DFT results

Task: estimate the GGA-PBEsol result for the coincidence interface of Si-terminated CoSi2(111) with Ru(0001) (7:13 lattice match, 5.2° rotation, strains of 2% and 2% in Ru) (remark: not checked against measurements; an idealized interface).
Answer: work of cleaving inside the CoSi2, leaving its interfacial layer attached 3.23 J/m²

Q: What does r2SCAN meta-GGA give for Ti on Ge's site in diamond-cubic Ge in Fd-3m (net spin 0 μB at charge 0 and 1 μB at charge -1) (remark: this method missed its lab check)?
A: The transition level above valence band (0/-1) is 0.36 eV and the transition level below conduction band (0/-1) is 0.08 eV.
Experiment gives Ge (Fd-3m) a defect level above the valence band of 0.028 eV (for Ti, single acceptor 0/-, substitutional, corrected for Poole-Frenkel effect, DLTS) and a defect level above the valence band of 0.028 eV (for Ti, single acceptor, 0/-, substitutional, corrected for Poole-Frenkel effect, DLTS).

Q: What does r2SCAN+rVV10 give for the reaction OH* + PhCOOH → C7H5O2* + H2O (PhCOOH = benzoic acid) on amorphous Al2O3 with 7.2 OH per nm² (1.11 nm² cell) (remark: not checked against measurements; one patch of a glass that a learned potential made; the slab has a lower form)?
A: The reaction energy (from the separated reactants to the adsorbed products) is -1.27 eV.

Task: estimate the r2SCAN meta-GGA result for a Co_Hf center in monoclinic HfO2 (spin magnetic moments of 2 and 3 μB in charge states +1 and 0, respectively, metastable in charge state 0) (remark: the same atoms are lower as another defect; the spin is unsure; a lower electronic state was found; from an extrapolated curve; such values missed their lab check).
Answer: relaxation energy (charge +1, from the geometry of charge 0) 0.86 eV and Huang Rhys factor (charge +1, from the geometry of charge 0) 23

Task: estimate the ωB97M-V//r2SCAN+rVV10 result for Mo(CO)6 adsorbed on 2×1 reconstruction of Si(100) with one OH and one H coadsorbed on each dimer and OH at the same end of every dimer in a row (1.18 nm² supercell) (remark: not checked against measurements).
Answer: molecular adsorption energy (negative if bound) -0.58 eV

Task: estimate the r2SCAN meta-GGA result for C in Fd-3m, No. 227 (pure shear stress on the (001) plane in the [110] direction).
Answer: distance between the C-C neighbours that the load stretches most (at 0% shear strain) 1.541 Å, distance between the C-C neighbours that the load stretches most (at 1.4% shear strain) 1.551 Å, distance between the C-C neighbours that the load stretches most (at 3.5% shear strain) 1.566 Å, distance between the C-C neighbours that the load stretches most (at 7% shear strain) 1.594 Å, distance between the C-C neighbours that the load stretches most (at 10.5% shear strain) 1.627 Å and distance between the C-C neighbours that the load stretches most (at 14% shear strain) 1.664 Å

Task: estimate the r2SCAN meta-GGA result for Ta diffusing by the vacancy mechanism in Ti2N in P42/mnm, No. 136 (substitutional on the Ti site, paired with a Ti vacancy, chemical potentials limited by the elemental phases or spontaneous vacancy formation, competing compounds neglected) (remark: this method missed its lab check; diffusion in real samples may be far faster).
Answer: activation energy of diffusion with equilibrium vacancies (Ti-rich) 6.85 eV and activation energy of diffusion with equilibrium vacancies (N-rich) 4.65 eV

Task: estimate the ωB97X-D3(BJ) result for gaseous Rh(PH3) (name: (phosphine)rhodium).
Answer: zero-point energy 0.747 eV, lowest harmonic wavenumber 407 cm-1 and highest harmonic wavenumber 2460 cm-1

Q: What does HISS give for hafnium substituting for indium together with added hydrogen near the amorphous HfO2/amorphous In2O3 interface (a-In2O3 side of interface 1, d = 3.0 Å) (remark: one site in one model; includes a wider rearrangement of the stack; the same calculation in HSE06 missed its lab check)?
A: The transition level above valence band of amorphous In2O3 (+4/+2) is 1.61 eV.

Q: What does r2SCAN on PBEsol geometries give for a random distribution of aluminum vacancies in Al3Zr in Pm-3m, No. 221 (concentration 8% on the aluminum sublattice, 5.8 per 100 sites overall)?
A: The rough share of the projected density of states at the Fermi level (on Zr) is 75 % and the rough share of the projected density of states at the Fermi level (on Al) is 25 %.

Task: estimate the r2SCAN meta-GGA result for a Hg_Si center in 4H-SiC (Si(h) site, total magnetization 2 μ_B (q = 0) and 1 μ_B (q = -1)) (remark: such values missed their lab check).
Answer: relaxation energy (charge 0, from the geometry of charge -1) 0.24 eV, Huang Rhys factor (charge 0, from the geometry of charge -1) 5.2, effective phonon energy (charge 0, along the 0/-1 configuration coordinate) 34 meV, relaxation energy (charge -1, from the geometry of charge 0) 0.25 eV, Huang Rhys factor (charge -1, from the geometry of charge 0) 5.0 and effective phonon energy (charge -1, along the 0/-1 configuration coordinate) 37 meV

Q: What does PBEsol ΔSCF on r2SCAN+rVV10 geometries give for a C atom (bonded to 3 H and C; one of 3 alike) of intact adsorbed tBuNH2 on bare RuAl(110) (coverage 1.00 per nm²) (remark: not checked against measurements)?
A: The core-level C 1s binding-energy shift (relative to C bonded to 3 H and C in gaseous tBuNH2, after adding the adsorbate-free surface's work function) is -0.94 eV.

Q: What does transition-state theory on rev-vdW-DF2//r2SCAN+rVV10 give for bis(ethylcyclopentadienyl)ruthenium adsorbed on a full inhibitor layer of butylphosphonic acid (bound by BuPO3H2 + OH* → PC4H10O3* + H2O; 1.4 per nm²) on amorphous WO3 with 4.1 OH per nm² (a model of tungsten's native oxide) (1.46 nm² cell) (remark: not checked against measurements; its electronic state is in doubt; one patch of a glass that a learned potential made; with estimated vibrations)?
A: The Arrhenius activation energy of molecular desorption (250 °C) is 0.86 eV, the log10 of the rate constant of molecular desorption in s⁻¹ (150 °C) is 8.0, the log10 of the rate constant of molecular desorption in s⁻¹ (250 °C) is 10.0 and the log10 of the rate constant of molecular desorption in s⁻¹ (350 °C) is 11.3.

Q: What does HSE06-D3(BJ)//r2SCAN+rVV10 give for the reaction O-H* + HfCp(OMe)3 → O-Hf(C5H5)(OMe)2* + MeOH (HfCp(OMe)3 = (cyclopentadienyl)trimethoxohafnium) on amorphous Ta2O5 with 4.7 OH per nm² (1.27 nm² cell) (remark: r2SCAN+rVV10 missed its lab check on barriers; includes a rearrangement of the surface; one patch of a glass that a learned potential made; the slab has a lower form)?
A: The activation barrier (from the adsorbed state) is 0.62 eV.

Q: What does r2SCAN meta-GGA give for an O atom (bonded to 2 In and 1 Ga; 3.05 Å from the defect) at an O vacancy holding one H (charge +1; as H on metal; the missing O was bonded to 1 In, 1 Ga and 1 Zn; nearest metals Ga at 1.7 Å, Zn at 2.1 Å, In at 2.1 Å, In at 3.6 Å and In at 3.8 Å) in In-Ga-Zn oxide (amorphous, 2:1:1 metal atomic ratio) (remark: such values missed their lab check; a learned potential made the glass)?
A: The quadrupole coupling C_Q of ¹⁷O is 5.38 MHz and the field-gradient asymmetry η is 0.31.

Task: estimate the ωB97M-V//ωB97X-D3(BJ) result for gaseous Mg(OH)(OtBu) (name: (tert-butoxo)(hydroxo)magnesium) (remark: not checked against measurements).
Answer: vertical ionization energy 9.28 eV, adiabatic ionization energy 8.78 eV, adiabatic electron affinity 0.29 eV and anion vertical detachment energy 1.06 eV

Q: What does RPBE give for Sn4 cluster adsorbed on the bare theta-TaN(0001) surface with Ta termination (most stable structure located, not reacted with the substrate) (remark: the same calculation in r2SCAN+rVV10 missed its lab check; a larger cell may hold a lower, longer shape)?
A: The binding energy per atom against isolated adatoms (positive if bound) is 0.13 eV, the energy to detach one atom as an isolated adatom is 0.03 eV, the binding energy per atom against free atoms (positive if bound) is 4.10 eV and the energy to split into adsorbed clusters of 2 and 2 atoms is -0.05 eV.

Q: What does transition-state theory on r2SCAN+rVV10 give for one H2 molecule in Si2N2O in the amorphous state (bottleneck of one cell, ring = 5 Si + 3 N + 2 O, d(bottleneck center–nearest atom) = 1.5 Å in the unperturbed host, guest–host d_min = 1.89 Å for H···O) (remark: not checked against measurements; a learned potential made the glass; uncertain by an order of magnitude or more; a real film may be far more permeable)?
A: The log10 of the permeability in mol/(m s Pa) (that cell's, dilute gas, 25 °C) is -48.6, the log10 of the permeability in mol/(m s Pa) (that cell's, dilute gas, 200 °C) is -35.6, the log10 of the permeability in mol/(m s Pa) (that cell's, dilute gas, 400 °C) is -29.0 and the log10 of the permeability in mol/(m s Pa) (that cell's, dilute gas, 900 °C) is -22.3.

Q: What does PBEsol on rescaled r2SCAN geometries give for a free-standing 0.83 nm diameter [2-1-10] nanowire of MoP in P-6m2 (12 atoms per repeat, as Mo6P6, 300 K, current along the wire) (remark: not checked against measurements; functionals differ widely on its moments)?
A: The ballistic conductance is 4.39 G₀, the ballistic conductance per cross-sectional area is 0.644 ×10¹⁵ S/m², the ratio to the bulk's ballistic conductance per area is 1.03, the ratio to the bulk's conductivity (at the same constant relaxation time) is 0.555 and the share of the ballistic conductance in the majority spin channel is 53 %.

Task: estimate the ωB97M-V/SMD//B3LYP-D4 with no outer waters result for the electrochemical reduction of [SnF3(OH)2(H2O)]⁻(aq) to [SnF3]⁻(aq) + 3 H2O by 2 e⁻ and 2 H⁺ (remark: this method missed its lab check; the method's mean absolute error on like measurements is 0.49 V).
Answer: standard reduction potential vs SHE 0.34 V

Task: estimate the RPBE result for the Al monovacancy on the Al termination of D022-type Al3Hf(101) (most stable termination, unreconstructed) (remark: not checked against measurements).
Answer: effective formation energy (against the bulk, stoichiometric crystal at 300 °C) 0.15 eV

Task: estimate the r2SCAN ΔSCF on r2SCAN+rVV10 geometries result for an F atom (bonded to Ir of the surface) of the adsorbed product of the step MoF6 → MoF5* + F* on uncovered (111) face of iridium (areal coverage of 0.98 per square nanometer) (remark: its lab check passed, but had no case like this; the product may have lower forms).
Answer: core-level F 1s binding energy (from the Fermi level, calibrated to one measured line) 681.69 eV

Task: estimate the r2SCAN meta-GGA result for GaN (wurtzite), Sc content 50% of cation sites ((0001) thin film, +2% epitaxial strain, one Ga24Sc24N48 SQS supercell, lowest unconstrained path found for ferroelectric switching of 48 f.u.) (remark: not checked against measurements).
Answer: switching barrier 46.0 meV per formula unit

Task: estimate the B2GP-PLYP-D3(BJ)//ωB97X-D3(BJ) result for the ZnCl⁺ + GeH3 + 2e⁻ channel in electron ionization of gas-phase Zn(GeH3)Cl (remark: not checked against measurements).
Answer: thermochemical threshold energy at 0 K 11.90 eV